Computed values

formula  symmetry  theory  lowest optical phonon at the zone centre (negative if imaginary) [cm⁻¹]
BaAuRhP$_2$  I$\bar{4}$m2, No. 119  r²SCAN  41.01